r2SCAN+rVV10 gives amorphous Si92Mg8 oxide (remark: a learned potential made the glass; the cells have voids; this method failed its lab check; its conductivities tend to be low) an Allen-Feldman thermal conductivity at 100 K of 0.460 W/mK, an Allen-Feldman thermal conductivity at 150 K of 0.645 W/mK, an Allen-Feldman thermal conductivity at 200 K of 0.775 W/mK, an Allen-Feldman thermal conductivity at 250 K of 0.869 W/mK, an Allen-Feldman thermal conductivity at 400 K of 1.04 W/mK and an Allen-Feldman thermal conductivity at 500 K of 1.10 W/mK.
r2SCAN+rVV10 predicts that glassy Si0.634B0.085C0.28:H (18 at.% H, mass density 1.902 g cm⁻³) (remark: a learned potential made the glass; this method failed its lab check; its conductivities tend to be low) has an Allen-Feldman thermal conductivity at 600 K of 0.595 W/mK.
r2SCAN+rVV10 gives glassy germanium-tellurium-selenium (33 at.% Ge, 35 at.% Te and 32 at.% Se) (remark: a learned potential made the glass; this method failed its lab check; its conductivities tend to be low) an Allen-Feldman thermal conductivity at 100 K of 0.125 W/mK, an Allen-Feldman thermal conductivity at 150 K of 0.130 W/mK, an Allen-Feldman thermal conductivity at 200 K of 0.133 W/mK, an Allen-Feldman thermal conductivity at 250 K of 0.134 W/mK, an Allen-Feldman thermal conductivity at 400 K of 0.136 W/mK and an Allen-Feldman thermal conductivity at 500 K of 0.136 W/mK.
r2SCAN+rVV10 predicts that glassy Si40.3Zr2.1O2.9N54.7 (remark: a learned potential made the glass; this method failed its lab check; its conductivities tend to be low) has an Allen-Feldman thermal conductivity at 100 K of 0.461 W/mK, an Allen-Feldman thermal conductivity at 150 K of 0.764 W/mK, an Allen-Feldman thermal conductivity at 200 K of 1.01 W/mK, an Allen-Feldman thermal conductivity at 250 K of 1.19 W/mK, an Allen-Feldman thermal conductivity at 400 K of 1.52 W/mK and an Allen-Feldman thermal conductivity at 500 K of 1.63 W/mK.